Ni4PdIrGe4Si2 (I4mm, No. 107), +2.4% biaxial strain parallel to (100) by PBEsol => density of states N(E) averaged over approximately EF ± 0.4 eV 0.494 states/eV per atom, strain energy 12.38 meV atom⁻¹, mean in-plane stress (negative in compression) 5.892 GPa
Mg-Cd compound MgCd (Pmma, No. 51) by LDA => compression modulus 66 GPa
chromium rhodium sulfide CrRh2S4 (Fd-3m, No. 227) by LDA (VWN) => density of states N(E) averaged over approximately EF ± 0.4 eV 0.645 states/eV per atom, largest on-site spin moment 2.837 Bohr magnetons
Y-Au-Ga compound YAuGa (C2/m, No. 12) by r²SCAN => volume per atom 20.6 Å³ per atom
GaAl4N4As (I-4m2, No. 119) by PBEsol => optical constant n at 193 nm 2.171, 193 nm extinction coefficient 2.129
strontium cobalt antimonide SrCoSb (P6_3/mmc, No. 194) by OFR2 => volume per atom 24.4 Å³ per atom
titanium antimonide Ti3Sb (Pm-3n, No. 223) by r²SCAN => mass density 6.234 g/cm3, mean distance to the closest neighbouring atom 2.682 Å, cell length a 5.209 Å, mean bond length between the Ti site and its 14 nearest neighbours 3.027 Å; vs observed: a = 5.217 Å (A15)
silver copper phosphide AgCu5P (P4/mmm, No. 123), +2.4% biaxial (100) strain at constant perpendicular cell length by LDA => density of states N(E) averaged over approximately EF ± 0.2 eV 0.339 states/eV per atom
strontium cadmium nitride SrCd2N2 (P-3m1, No. 164) by HSE06 => volume per atom 16.6 Å³ per atom
Be7CdS5Se3 (P3m1, No. 156) by SevenNet-0 (machine-learned potential) => compression modulus 72 GPa
In2PAs (P3m1, No. 156) by GLLB-SC => theoretical VBM–CBM gap 0.59 eV
W-Co compound WCo7 (Fm-3m, No. 225) by PBEsol => volume per atom 10.9 Å³ per atom
Ba-Pd-Cu-Ga compound BaPdCuGa (R3m, No. 160) by HSE06 => stiffness matrix element C33 76.34 GPa, stiffness matrix element C44 9.13 GPa, Poisson's ratio (Voigt–Reuss–Hill average) 0.342, isotropic aggregate VP 3.429 km s⁻¹, transverse elastic wave velocity in the polycrystal 1.682 km s⁻¹, ΘD (elastic) 195.4 K
silicon diselenide (SiSe2) (P6_3/mmc, No. 194) by rev-vdW-DF2 (remark: doubtful) => density of states N(E) averaged over approximately EF ± 0.2 eV 0.433 states/eV per atom
cobalt sulfarsenide (CoAsS) (P2_13, No. 198) by WC => theoretical minimum vertical band gap 1.195 eV
Ti-Pd compound TiPd2 (I4/mmm, No. 139), under 10 GPa by r²SCAN => theoretical VBM–CBM gap 0.00 eV